Calculated properties

crystal	symmetry	method	bulk elastic modulus [GPa]
NiMn2S4	Fd-3m	DFT (r2SCAN)	77